r2SCAN meta-GGA predicts that hexagonal HfPdGa in P-62c, No. 190 has a g(EF) of 0.34 per eV per atom.
r²SCAN+rVV10 predicts that SrLaAuTe3 in P21/m has a main component Vzz of the EFG tensor at Sr of -2.74 ×10²¹ V/m², a quadrupole asymmetry parameter for strontium of 0.75, a size of the Sr NMR quadrupolar coupling CQ of 20.2 MHz, a max. NQR freq. (Sr) of 3.21 MHz, a main component Vzz of the EFG tensor at La of -2.32 ×10²¹ V/m² and a quadrupole asymmetry parameter for lanthanum of 0.35.
r2SCAN meta-GGA predicts that cubic TaCoRuSn in F-43m, No. 216 has a mean Bader effective charge QB of Ta of 1.18 e, a mean Bader effective charge QB of Co of -0.21 e, a mean Bader effective charge QB of Ru of -1.20 e and a mean Bader effective charge QB of Sn of 0.22 e.
HSE06 hybrid DFT predicts that tetragonal Bi4TaO8Cl in P4/mmm, No. 123 has a calculated bandgap energy of 2.52 eV.
r2SCAN meta-GGA gives hexagonal Eu7H12Br2 in P-6, No. 174 an electron density-of-states effective mass of 4.3 m₀, an effective density of states in the conduction band at 300 K of 2.2e+20 cm⁻³, a spacing of the two lowest conduction bands in the spin channel of the CBM of 0.02 eV, an energy separation to the opposite-spin conduction band minimum of 0.62 eV, a mh* (DOS) of 45 m₀ and a valence band effective density of states Nv at 300 K of 7.5e+21 cm⁻³.
r2SCAN meta-GGA gives triclinic Na2Ni2NpSe4 in P-1, No. 2 a conduction-band effective mass at 19° from the a axis of 1.2 m₀, an effective electron mass at 15° to the ab-plane normal of 4.2 m₀ and an electron mass 15° off the [110] direction of 6.3 m₀.
r²SCAN+rVV10 shifted to the HSE06 gap predicts that Ba2NBr in R3m has a n∞ of 2.25, a clamped-ion dielectric permittivity ε(∞) of 5.06, a n(589 nm) of 2.44, a zero-frequency electronic birefringence Δn(0) of 0.018, a double refraction for 589 nm light of 0.005 and a lowest photon energy with direct absorption coefficient α_dir ≥ 1 μm⁻¹ of 2.44 eV.
r2SCAN meta-GGA gives MnNi3Cu4 in C2/m a 46 component of the elastic stiffness tensor in Voigt notation of 0.1 GPa.
r2SCAN meta-GGA gives Nb2N in Pnnm a niobium 4d density of states at the Fermi energy per eV per niobium atom of 0.60 and a nitrogen 2p density of states at the Fermi energy per eV per nitrogen atom of 0.082.
r2SCAN meta-GGA gives cubic Yb2MnH6 in Fm-3m, No. 225 a μ0M of 0.14 T and a spin polarization at EF of -100 %.
r2SCAN meta-GGA gives monoclinic MgMnCrS4 in C2/c, No. 15 an avg. Bader vol. (Mg) of 6.4 Å^3, an avg. Bader vol. (Mn) of 10.2 Å^3, an avg. Bader vol. (Cr) of 9.8 Å^3 and an avg. Bader vol. (S) of 26.8 Å^3.
r²SCAN+rVV10 shifted to the HSE06 gap predicts that trigonal Te in P3_121, No. 152 has a calculated onset–gap separation (E_onset − E_gap) of 0.08 eV, a lowest photon energy with direct absorption coefficient α_dir ≥ 10 μm⁻¹ of 1.17 eV, an α at 589 nm (direct transitions only) of 96 per μm and a theoretical maximum power conversion efficiency of a 0.5 μm thick solar cell from direct absorption of 18.2 %.